Computed values

compound  space group  case  theory  computed band-gap energy [eV]
scandium aluminate  R3c  at a pressure of 4 GPa  DFT (PBEsol)  4.72